[PET-OMat-S (machine-learned potential)] gamma-TaNO: total energy with respect to the P21/c structure = 19.65 meV/atom
[DFT (LDA)] tetragonal germanium dioxide (remark: doubtful: it includes the strain energy of another functional's geometry): total energy with respect to the P21/c structure = -168.6 meV/atom